With DFT (PBEsol), we obtain for VRu (P4/mmm) a density of electronic states g(E) within roughly 0.2 eV on either side of the Fermi level of 1.595 states/eV per atom and an average Fermi velocity of 3.052 10⁵ m/s.
Calculations on CuPt2Mo (P4/mmm) with WC yield a density of electronic states g(E) within roughly 0.2 eV on either side of the Fermi level of 0.533 states/eV per atom and an average Fermi velocity of 5.292 10⁵ m/s.
With HSE06 hybrid DFT, we obtain for MnCr2Ta (F-43m) (+2.4% biaxial strain parallel to (111), zero out-of-plane strain) a density of electronic states g(E) within roughly 0.2 eV on either side of the Fermi level of 0.280 states/eV per atom, an average Fermi velocity of 3.125 10⁵ m/s, a ΔE vs. the undeformed cell of 24.06 meV per atom and a half-trace of the in-plane stress tensor (compression negative) of 12.25 GPa.
With DFT (PBEsol), we obtain for CaAgZn2Al (Imm2) (on the lattice of SrAgZn2Al) a density of electronic states g(E) within roughly 0.2 eV on either side of the Fermi level of 0.507 states/eV per atom, a direction-averaged Drude plasma frequency of 6.323 eV and a ρ_0λ averaged over transport directions of 10.50 10⁻¹⁶ Ω m².
With optB88-vdW, we obtain for In8SnPb (C2/m) (-2.4% biaxial strain in the (010) plane) a density of electronic states g(E) within roughly 0.2 eV on either side of the Fermi level of 0.453 states/eV per atom.
Calculations on CoV2S6 (C2/m) (on the lattice of MnV2S6) with rev-vdW-DF2 yield a density of electronic states g(E) within roughly 0.2 eV on either side of the Fermi level of 0.578 states/eV per atom, a DOS spin polarization near E_F of 28.12 % and a maximum atom-resolved spin moment of 0.248 Bohr magnetons.
With HSE06 hybrid DFT, we obtain for Ni4HgSb (C2/m) a density of electronic states g(E) within roughly 0.2 eV on either side of the Fermi level of 0.426 states/eV per atom, a polycrystalline shear modulus in the Voigt-Reuss-Hill approximation of 33.82 GPa, a polycrystalline Young's modulus (Hill) of 94.62 GPa, a Poisson's ratio ν_H in the Hill approximation of 0.399, a polycrystalline P-wave velocity of 4.209 km/s and a transverse acoustic velocity v_T in polycrystalline form of 1.726 km/s.
Calculations on W4Rh (I4/m) with LDA (VWN) yield a density of electronic states g(E) within roughly 0.2 eV on either side of the Fermi level of 1.049 states/eV per atom.
Calculations on HfTi2IrAu2Al3 (Amm2) with HSE06 hybrid DFT yield a density of electronic states g(E) within roughly 0.2 eV on either side of the Fermi level of 0.437 states/eV per atom.
With DFT-LDA, we obtain for ZnPt2Rh (Cmmm) (-3% (001) biaxial strain) a density of electronic states g(E) within roughly 0.2 eV on either side of the Fermi level of 0.760 states/eV per atom, an average Fermi velocity of 4.930 10⁵ m/s, a ΔE vs. the undeformed cell of 37.63 meV per atom and a half-trace of the in-plane stress tensor (compression negative) of -13.98 GPa.
Calculations on Nb4TiTaSi4 (P4/m) with DFT (PBEsol) yield a density of electronic states g(E) within roughly 0.2 eV on either side of the Fermi level of 0.554 states/eV per atom.
Calculations on Pt5MgAs (P4/mmm) with vdW-DF-C09 yield a density of electronic states g(E) within roughly 0.2 eV on either side of the Fermi level of 0.430 states/eV per atom.
Calculations on RuMoVTa (F-43m) with r2SCAN meta-GGA yield a density of electronic states g(E) within roughly 0.2 eV on either side of the Fermi level of 0.409 states/eV per atom, a direction-averaged Drude plasma frequency of 3.431 eV and a ρ_0λ averaged over transport directions of 20.20 10⁻¹⁶ Ω m².
Calculations on SnHgSe (Cmme) (+1% (001) biaxial strain) with r2SCAN+rVV10 yield a density of electronic states g(E) within roughly 0.2 eV on either side of the Fermi level of 0.116 states/eV per atom, a ΔE vs. the undeformed cell of 1.983 meV per atom and a half-trace of the in-plane stress tensor (compression negative) of 1.123 GPa.
Calculations on Ni2BaP2 (I4/mmm) (pressure: 3 GPa) with r2SCAN+SOC yield a density of electronic states g(E) within roughly 0.2 eV on either side of the Fermi level of 0.671 states/eV per atom.
Calculations on ZrRh2Li (P4/mmm) (+3.6% shear strain between [110] and [001]) with r2SCAN meta-GGA yield a density of electronic states g(E) within roughly 0.2 eV on either side of the Fermi level of 0.431 states/eV per atom, an average Fermi velocity of 5.353 10⁵ m/s, a ΔE vs. the undeformed cell of 3.986 meV per atom and a shear stress component of 2.385 GPa.
With DFT-LDA, we obtain for CoRh2Mo3 (P-6m2) (pressure: 2 GPa) a density of electronic states g(E) within roughly 0.2 eV on either side of the Fermi level of 0.999 states/eV per atom, a DOS spin polarization near E_F of -5.61 % and a maximum atom-resolved spin moment of 0.376 Bohr magnetons.
Calculations on Al2GaLa2Ge (P-6m2) (+1% (0001) biaxial strain) with HISS+SOC yield a density of electronic states g(E) within roughly 0.2 eV on either side of the Fermi level of 0.349 states/eV per atom, a ΔE vs. the undeformed cell of 2.973 meV per atom and a half-trace of the in-plane stress tensor (compression negative) of 1.920 GPa.
With r2SCAN meta-GGA, we obtain for NiFeO3 (R-3) a density of electronic states g(E) within roughly 0.2 eV on either side of the Fermi level of 0.313 states/eV per atom, a DOS spin polarization near E_F of 99.84 % and a maximum atom-resolved spin moment of 3.349 Bohr magnetons.
With WC, we obtain for MoTiC (P31m) a density of electronic states g(E) within roughly 0.2 eV on either side of the Fermi level of 0.650 states/eV per atom.
With DFT-LDA, we obtain for NiIn5 (P4/mmm) (using the Mg5Ni cell parameters) a density of electronic states g(E) within roughly 0.2 eV on either side of the Fermi level of 0.402 states/eV per atom.
Calculations on ordered Zr0.5Ti0.5Au4 (P4/m) with r2SCAN+rVV10 (remark: doubtful) yield a density of electronic states g(E) within roughly 0.2 eV on either side of the Fermi level of 0.472 states/eV per atom.
Calculations on PdTi5 (Cmmm) (under uniaxial strain of +3% in the [100] direction, other dimensions fixed) with HSE06 hybrid DFT yield a density of electronic states g(E) within roughly 0.2 eV on either side of the Fermi level of 0.892 states/eV per atom, a ΔE vs. the undeformed cell of 9.344 meV per atom and a σ (uniaxial, tension positive) of 6.133 GPa.
With optB86b-vdW, we obtain for ZrNi2Si2 (I4/mmm) a density of electronic states g(E) within roughly 0.2 eV on either side of the Fermi level of 0.581 states/eV per atom.